Calculated properties

Sn3Ge5SeTe7 (space group P1), Al atom occupying a Ge lattice site (Al_Ge) (site 5 of 5), 1 out of 10 by DFT (r2SCAN) => substitution energy -0.16 eV
InGa5N3As3 (space group P3m1), Si atom occupying a N lattice site (Si_N) (site 1 of 3), 1 out of 12 by MS1 (remark: doubtful: it includes the strain energy of another functional's geometry) => substitution energy 1.29 eV
α-MoB2 (space group P6/mmm), Br atom occupying a B lattice site (Br_B), 1 out of 16 by DFT (LDA) (remark: doubtful: it includes the strain energy of another functional's geometry) => substitution energy 6.15 eV
molybdenite (MoS2) (space group P6_3/mmc), Ge atom occupying a Mo lattice site (Ge_Mo), 1 out of 8 by LAK (remark: doubtful: it includes the strain energy of another functional's geometry) => substitution energy 5.34 eV
B2 ScPd, Cd atom occupying a Pd lattice site (Cd_Pd), 1 out of 16 by hybrid DFT (HSE06) (remark: doubtful: it includes the strain energy of another functional's geometry) => substitution energy 1.69 eV
Ag2CdSnSe4 (space group Pm), Al atom occupying a Cd lattice site (Al_Cd), 1 out of 4 by DFT (LDA) (remark: doubtful: it includes the strain energy of another functional's geometry) => substitution energy -1.44 eV
YSc2N3 (space group Cmcm), C atom occupying a N lattice site (C_N) (next to 4 Sc and 1 Y), 1 out of 18 by DFT (r2SCAN) => substitution energy 4.40 eV
B11 TiAu, Ag atom occupying an Au lattice site (Ag_Au), 1 out of 16 by hybrid DFT (HSE06) => substitution energy 0.79 eV
Sn3Si5C3Ge5 (space group Pm), Sb atom occupying a Ge lattice site (Sb_Ge) (site 1 of 5), 1 out of 10 by DFT (r2SCAN) => substitution energy 1.17 eV
VHf2TaC4 (space group R-3m), Nb substituting for Hf, 1 in 8 by DFT-PBEsol => substitution energy 0.76 eV
bixbyite In2O3, Pt atom occupying an In lattice site (Pt_In) (site 1 of 2), 1 out of 16 by vdW-DF-cx (remark: doubtful: it includes the strain energy of another functional's geometry) => substitution energy 3.12 eV
PtCoO2 (space group R-3m), W substituting for Pt, 1 in 7 by DFT (r2SCAN) => substitution energy 0.15 eV